Calculated properties

Cu16MgCd7Si8S32 in Cm, (11-1) surface
functional: r2SCAN
surface energy γ: 0.60 J/m2